Computed values

HSE06 gives Ag₁₆SnGe₇O₂₄ (space group No. 1) a magnetic moment per atom of 0.0 μB/atom.
r2SCAN gives Li₃₂RuTa₃₁O₆₄ (space group No. 38) (remark: the magnetic order is undecided) a magnetic moment per atom of 0.0 μB/atom.
r2SCAN gives K₂Si₂O₅ (space group No. 15) a D_calc of 2.48 g/cm³, an energy above the lowest-energy combination of other phases of 7 meV per atom and a crystal binding energy relative to isolated atoms of 5.54 eV per atom. In experiments on K2Si2O5 (amorphous), the density is 2.468 g/cm³.
r2SCAN gives the B33 TiNi (010) surface an adsorption energy of intact H₂O (r²SCAN) of -0.99 eV.